ordered CuIn0.5Ga0.5S2 [I-42m] by the Wannier-Mott model (on r²SCAN's masses and permittivity) -> exciton Bohr radius (Wannier-Mott model) 44.8 Å, excitonic binding energy EB from the Mott–Wannier model 0.020 eV
Pd7Be [R3] by DFT (r2SCAN) (remark: the magnetic order is undecided) -> net magnetization 0.12 μB per atom
BaSn2(BO3)2 [P-3] by DFT (r2SCAN) -> ΔEf -2.34 eV atom⁻¹
Cs3Zr4Se8 [R3m] by r²SCAN+rVV10 -> calculated bandgap 0.00 eV
YGaGeO5 [P21] by DFT (r2SCAN) -> volume 11.0 A^3/atom
Sr2PdTiO6 [P63/mmc] by DFT (r2SCAN) -> ΔEf -2.54 eV atom⁻¹
SnS2 [Pc] by a calculation of effective masses (r²SCAN on HSE06+D3's structure, without spin-orbit coupling) (remark: or more) -> mh* along the heaviest direction 50 m_e
Tl2SrHfS4 [C2/c] by r²SCAN+rVV10 -> volume 25.6 A^3/atom
CoBe3 [I4/mmm] by DFT (r2SCAN) -> largest atomic magnetic moment 0.90 μ_B, magnetic polarization J 0.00 T, absolute spin polarisation at the Fermi level 0.0 %, energy of the lowest non-ferromagnetic order relative to the ferromagnetic state -29 meV per magnetic atom
Pt2B [P63/mmc] by r²SCAN+rVV10 -> charge-current spin polarization Pj (majority spin positive) 0.0 %, rms group velocity of electrons at the Fermi energy 5.45 10⁵ m/s, lowest plasma frequency ωp along any direction 5.61 eV, ρλ 8.5 10⁻¹⁶ Ω m², ρλ figure of merit along the optimum axis 7.9 10⁻¹⁶ Ω m², resistivity–mean free path product along the least favorable axis 10.1 10⁻¹⁶ Ω m²
Zr3PbH [Pm-3m] by DFT (r2SCAN) -> ΔEf -0.36 eV atom⁻¹
Mg5Ga3 [Pnma] by r²SCAN, for the best-conducting or the mean polarisation -> lowest plasmon resonance energy (max-conductivity or avg. polarization) 13.07 eV
TlOBr [Pmmn] by r²SCAN with spin-orbit coupling -> E_inv (r2SCAN, negative for inverted bands) 1.08 eV
KSr(CO3)F [P-6m2] by DFT (r2SCAN) -> mass density 3.04 g cm⁻³, ΔE vs. competing phases 8 meV atom⁻¹, cohesive energy of the solid 5.41 eV atom⁻¹
KCuS [Pnma] by r²SCAN+rVV10 -> mass density 2.61 g cm⁻³, ΔE vs. competing phases 24 meV atom⁻¹, cohesive energy of the solid 3.54 eV atom⁻¹
β-CdIn2Se4 [I-4] by DFT (r2SCAN) -> optical dielectric constant calculated with r2SCAN 6.72
SrCdSn [P-62m] by DFT (r2SCAN) -> calculated bandgap 0.00 eV
CuAu5 [P4/mmm] by DFT (r2SCAN) -> net magnetization 0.00 μB per atom
CsSrP [P4/nmm], element: Cs by PET-MAD, harmonic (on a structure that the potential relaxed and DFT didn't) -> minimum optical mode frequency at Γ from a machine-learning force field (MLFF, imaginary modes negative) 37 cm⁻¹, MLIP highest zone-center phonon frequency without the non-analytical correction 199 cm⁻¹, MLIP-predicted frequency of the softest cell-doubling mode (negative for an unstable mode) 7 cm⁻¹, MLIP minimum phonon frequency ω_min (negative if imaginary, otherwise 0) 0 cm⁻¹, upper limit of the phonon spectrum predicted by an ML potential 246 cm⁻¹, first moment of the normalised phonon DOS from a machine-learned potential 113 cm⁻¹
ordered CdSn0.5Si0.5As2 [I-4] by r²SCAN with spin-orbit coupling -> Rashba spin-orbit coupling strength at the top of the valence band in r2SCAN 0.22 eV Å, r2SCAN VBM valley splitting 0.000 meV
MgZn3Ti2O8 [Cc] by DFT (r2SCAN) -> mass density 4.93 g cm⁻³, cohesive energy of the solid 5.29 eV atom⁻¹
Zn5Zr2Se4Cl10 [P2] by HSE06+D3 -> ΔEf -1.45 eV atom⁻¹
4H-CdBr2 by hybrid DFT (HSE06) -> calculated Eg^dir 4.06 eV [measured: CdBr2 (R-3m): band gap = 4.5 eV]
Ru3OsB8 [Pmm2] by DFT (r2SCAN) -> volume 9.0 A^3/atom
AlB2-type TiB2 [P6/mmm] by DFT (PBEsol) -> resistivity anisotropy ρ_max/ρ_min 1.26, phonon-limited resistivity along the most conductive direction at 300 K 5.92 micro-ohm cm, 300 K nanowire resistivity for a square cross section 8 nm on a side 31.1 micro-ohm cm
Cs5Ag2Cl4 [P4/mmm] by DFT (r2SCAN) -> plasma energy (minimum over polarisation directions) 0.01 eV, integrated solar absorptance A_sol of an optically flat surface 69 %, −ε1/ε2 at 633 nm 0.00, R at 633 nm 19 %, light transmittance τv of a layer of thickness 10 nm under daylight illumination 92 %
KScSeS [R3m] by r²SCAN+rVV10 -> mass density 3.35 g cm⁻³, ΔE vs. competing phases 6 meV atom⁻¹, cohesive energy of the solid 4.70 eV atom⁻¹
Zn2ScNbO6 [R3] by DFT (r2SCAN) -> static εr 30.0
Li2MnWO6 [R-3] by DFT (r2SCAN) -> largest atomic magnetic moment 2.43 μ_B, magnetic polarization J 0.00 T, energy of the lowest non-ferromagnetic order relative to the ferromagnetic state -11.8 meV per magnetic atom
KLuBeS3 [Cmcm] by r²SCAN+rVV10 -> mass density 4.00 g cm⁻³, ΔE vs. competing phases 50 meV atom⁻¹, cohesive energy of the solid 4.90 eV atom⁻¹
TlY2GaS4 [R-3m] by hybrid DFT (HSE06) -> calculated bandgap 1.78 eV
RbAgSe [Pnma] by r²SCAN+rVV10 (remark: without LO-TO splitting) -> highest Γ-point phonon frequency 257 cm⁻¹